DFT results

With PBEsol (partly with r2SCAN force constants) + T-matrix and Boltzmann transport, we obtain for a molybdenum interstitial (Mo(i)) in AlN (aluminum nitride) (direction-averaged, at a neutral defect density of 1e20 cm^-3) (remark: the same calculation in r2SCAN missed its lab check; from a small supercell, whose images affect the defect strongly) a lattice thermal conductivity at 300 K (free paths limited by boundaries to 20 nm) of 23.6 W/(m K), a lattice thermal conductivity at 300 K (free paths limited by boundaries to 100 nm) of 44.1 W/(m K) and a lattice thermal conductivity at 300 K (free paths limited by boundaries to 1000 nm) of 70.9 W/(m K). With r2SCAN+rVV10 on rescaled PBEsol geometries, we obtain for the step along [1-11] on the (110) surface of W (tungsten) (Im-3m, #229) (unreconstructed, monatomic step, from vicinal (4 3 -1), terrace width 9.0 Å) (remark: this method missed its lab check) a step formation energy per period of 582 meV and a step formation energy per length of 212.0 meV/Å. Calculations on the reaction CH3CHCHC(CH3)O* → CH3CCHC(CH3)O* + H* on Al-terminated θ-CuAl2(001) with r2SCAN+rVV10//rev-vdW-DF2 (remark: the same calculation in rev-vdW-DF2 missed its lab check) yield an activation barrier from the adsorbed reactant of 1.36 eV and an energy of the transition state relative to the gas-phase reactant of -1.30 eV. Calculations on an O atom (bonded to 3 In and 1 Ga; 2.87 Å from the defect) at interstitial H (charge -1; as a hydroxyl; nearest metals Ga at 2.4 Å, Ga at 2.5 Å, Ga at 2.5 Å, Ga at 2.8 Å and In at 2.9 Å) in a-In-Ga-O (cation ratio In:Ga = 1:1) with HSE06 on r2SCAN geometries (remark: such values missed their lab check; a learned potential made the glass; it may ionize in a larger cell; metals trap two of the electrons, and in HSE06 such forms are almost never as stable as charge +1; includes a lasting rearrangement of the glass) yield a quadrupole coupling C_Q of ¹⁷O of -2.93 MHz. Calculations on ReAl6 (Cmcm, #63) with LAK (remark: not checked against measurements) yield a ballistic conductance per area (across the (111) plane) of 0.256 ×10¹⁵ S/m² and a ballistic conductance per area (mean over all planes) of 0.259 ×10¹⁵ S/m². Calculations on a two-atom system of uncharged Ga and Tl in free space (lowest electronic state found, unrestricted calculation) with scalar-relativistic r2SCAN yield an expectation value of S² (0.8 Å apart) of 0.00, an expectation value of S² (0.9 Å apart) of 0.00, an expectation value of S² (1 Å apart) of 2.01, an expectation value of S² (1.1 Å apart) of 2.01, an expectation value of S² (1.2 Å apart) of 2.01 and an expectation value of S² (1.3 Å apart) of 2.01. With LAK on r2SCAN geometries, we obtain for an O atom (bonded to 1 In, 1 Ga and 1 Zn; 1.76 Å from the defect) at interstitial H (charge -1; as a hydroxyl; nearest metals In at 2.5 Å, In at 2.7 Å, Zn at 2.8 Å, Zn at 2.8 Å and In at 2.9 Å) in amorphous In-Ga-Zn oxide (In:Ga:Zn = 2:1:1) (remark: such values missed their lab check; a learned potential made the glass; the structure isn't a minimum in HSE06; metals trap two of the electrons, and in HSE06 such forms are almost never as stable as charge +1; includes a lasting rearrangement of the glass; the sign means little, as η is near 1) a quadrupole coupling C_Q of ¹⁷O of 4.11 MHz. Calculations on the reaction CH3C(CH2)CHC(CH2)CH2* + O* → CH3C(CH)CHC(CH2)CH2* + OH* on Ru(10-15) with harmonic transition-state theory on r2SCAN+rVV10//rev-vdW-DF2 (remark: the same calculation in rev-vdW-DF2 missed its lab check on barriers) yield a log10 of the forward rate constant in s⁻¹ (200 °C, per site at unit coverages) of -9.5, a log10 of the forward rate constant in s⁻¹ (300 °C, per site at unit coverages) of -5.6, a log10 of the forward rate constant in s⁻¹ (400 °C, per site at unit coverages) of -2.9 and a log10 of the backward rate constant in s⁻¹ (300 °C, per site at unit coverages) of -0.2. With r2SCAN+rVV10, we obtain for antipolar orthorhombic (Pbca) HfO2 with Y on 12.5% of the cation sites and compensating vacancies on 3.12% of the O sites (stress-free, one quasi-random Hf28Y4O62 cell) a mean Bader charge of Y of 2.25 e, a mean Bader charge of Hf of 2.72 e and a mean Bader charge of O of -1.37 e. With ωB97M-V//ωB97X-D3(BJ), we obtain for gaseous Rh(CO)(PF3) (name: carbonyl(trifluorophosphine)rhodium) (remark: spin-contaminated) a Rh 4d share of the orbital emptied by vertical ionization of 54 %, a P 3s share of the orbital emptied by vertical ionization of 11 %, a P 3p share of the orbital emptied by vertical ionization of 9 %, a C 2s share of the orbital emptied by vertical ionization of 7 %, a C 2p share of the orbital emptied by vertical ionization of 6 % and a F 2p share of the orbital emptied by vertical ionization of 5 %. With RPBE//rev-vdW-DF2, we obtain for COOH(ads) → COH(ads) + O(ads) on the Ni(111) surface (remark: not checked against measurements) a reaction energy (each species adsorbed separately) of -0.06 eV. Calculations on an O vacancy holding one H (charge 0; as H on metal; the missing O was bonded to 1 In and 2 Ga; nearest metals Ga at 1.9 Å, In at 2.1 Å, Ga at 2.6 Å, Zn at 2.7 Å and In at 3.3 Å) in amorphous In-Ga-Zn oxide (In:Ga:Zn = 1:2:1) with DFT (r2SCAN) (remark: not checked against measurements; a learned potential made the glass; this form is never the stable one in HSE06) yield a standard deviation of the whole ESR pattern from In, Ga and H hyperfine splittings of 229.0 mT, a standard deviation of the whole ESR pattern from In, Ga and H hyperfine splittings (without the nucleus that adds most) of 26.4 mT and a participation ratio of the spin (as a share of a cell of about 170 atoms) of 0.043. With DFT (r2SCAN), we obtain for a-InGaZnO4 with interstitial O (charge -1, with O bonded to Ga at 1.88 Å, Zn at 1.92 Å, In at 2.18 Å) (remark: a learned potential made the glass) a Bader charge of that O of -1.08 e. With DFT (r2SCAN), we obtain for the titanium self-interstitial (Ti(i)) in TiSi2 (titanium disilicide) (Fddd, #70) (lattice parameters ordered a < b < c) (remark: not checked against measurements) an effective formation energy (stoichiometric crystal at 300 °C) of 3.80 eV. Calculations on a surface Ni atom (bonded to 6 Al and 4 Ni, and to O of the adsorbate; 0.1 Å below the adsorbate-free surface's top heavy atom) beside reacted acetic acid (split into C2H3O (on Al and Ni) and OH (on Al and Ni)) on pristine NiAl (110) facet (θ = 1.08 nm⁻²) with r2SCAN+rVV10 (remark: other products may be lower) yield a shortest bond length Ni-Al of 2.40 Å, a longest bond length Ni-Al of 2.62 Å, a shortest bond length Ni-Ni of 2.77 Å, a longest bond length Ni-Ni of 3.01 Å and a bond length Ni-O (to the adsorbate) of 2.07 Å. With B3LYP-D4/C-PCM, we obtain for the intermediate minimum on the reaction profile for B–O scission by OH⁻ in the water-solvated B2O3 model cluster B(OH)2-OB(OH)2 (3 further explicit waters, etchant at 1 mol/L, associative path; at this point: adduct) a B-O distance (bond to the leaving group) of 1.503 Å. With r2SCAN+rVV10, we obtain for Bi_3 cluster supported on a WSe2 monolayer (adsorbed without reacting with the surface) (remark: this method missed its lab check) an energy of the heaped or upright form less the flat-lying form of 0.22 eV. Calculations on dissolved Mg in WC (tungsten carbide) (P-6m2, #187) (rich limits from the elemental reference phases or the onset of spontaneous vacancy formation, neglecting secondary compound phases) with RPBE on r2SCAN geometries (remark: the same calculation in r2SCAN missed its lab check; may not be converged with the cell's size; this route is in doubt) yield an equilibrium activation energy of diffusion by W vacancies, from its most stable site (W-rich) of 8.78 eV and an equilibrium activation energy of diffusion by W vacancies, from its most stable site (C-rich) of 8.37 eV. Calculations on the gas-phase dissociation GaH2Me → GaHMe + H with CCSD(T)//ωB97X-D3(BJ) (remark: not checked against measurements) yield a bond dissociation energy at 0 K of 3.45 eV. Calculations on the etch step (*O)SiF3 + HF(g) → *OH + SiF4(g) (HF breaking the last Si-O back bond; once the site has reacted with 1 HF) on α-quartz SiO2(0001) with a surface F density of 9.7 nm⁻² (cell area 1.44 nm²) with RPBE//r2SCAN+rVV10 (remark: r2SCAN+rVV10 missed its lab check on barriers) yield an activation barrier (from the adsorbed state) of 1.32 eV, a transition-state energy (relative to the separated reactants) of 1.31 eV and a reverse barrier (from the adsorbed products) of 1.84 eV. Calculations on the etch step (*Si)2(*SiCl)Si• + ClF3(g) → (*Si)2(*SiCl)SiF + ClF2(g) (the dangling bond taking F from ClF3) on silicon (100) surface in the 2×1 reconstruction with one chlorine atom at each end of every dimer (cell area 1.18 nm²) with RPBE//r2SCAN+rVV10 (remark: not checked against measurements; other bonds change too) yield a reaction energy (from the separated reactants to the adsorbed products, before desorption) of -5.16 eV. Calculations on the reaction ZrF3(OH)(g) + e⁻ → ZrF2(OH)(g) + F⁻(g) with B2GP-PLYP-D3(BJ)//ωB97X-D3(BJ) (remark: not checked against measurements) yield a thermochemical threshold energy at 0 K of 3.35 eV. Calculations on a Zn atom (bonded to 4 O; 2.12 Å from the defect) at an O vacancy (charge +2; the missing O was bonded to 2 In, 1 Ga and 1 Zn; nearest metals Ga at 1.7 Å, Zn at 2.1 Å, In at 2.4 Å, In at 2.5 Å and In at 3.5 Å) in a-InGaZnO (In:Ga:Zn = 2:3:1) with LAK on r2SCAN geometries (remark: such values missed their lab check; a learned potential made the glass; includes a lasting rearrangement of the glass) yield a quadrupole coupling C_Q of ⁶⁷Zn of 22.6 MHz. With HSE06 on r2SCAN+rVV10 geometries, we obtain for antipolar orthorhombic (Pbca) HfO2 doped with 6.25 cat.% Mg, charge-compensated by oxygen vacancies on 3.12% of the O sites (fully relaxed, single Hf30Mg2O62 SQS) (remark: not checked against measurements) a highest filled level relative to the polar Pca21 phase's (aligned at the anions) of -0.10 eV and a lowest empty level relative to the polar Pca21 phase's (aligned at the anions) of 0.09 eV.